Simulation summary

Compound & Case & Theory & Remark & +4/+2 trap level above the valence band edge of 4H-SiC [eV] & +3/+2 trap level above the valence band edge of 4H-SiC [eV] \\
\hline
Si vacancy with added 2 H near the interface of nitrided SiO2 on 4H-SiC(11-20) & 2.2 Å into the 4H-SiC from interface 1 & hybrid DFT (HSE06) & one site in one model; one charge is only metastable; the passivant doesn't stay bonded at the defect; the defect moves or rebonds away from this site; includes a wider rearrangement of the stack; its rebonding leaves an atom further out short of a bond; its depth differs with its charge; this method missed its lab check & -0.22 & -1.08 \\